Simulation summary

* SrMgAg5 in I-4m2, neutral Ag vacancy (11-fold site), 28-atom cell: r2SCAN meta-GGA mean outward shift of the defect site's first shell of neighbours -0.007 Å, largest shift of a host atom 0.218 Å